Simulation summary

slab model of the tetragonal HfO2 (100) surface (P42/nmc, free-standing, 8 cation layers), clean slab, indexed to a 3.6 × 3.6 × 5.2 Å bulk cell by r2SCAN on r2SCAN+rVV10 geometries (remark: not checked against measurements) → energy of the crystal that it was cut from relative to the bulk monoclinic (P21/c) phase 147.5 meV per cation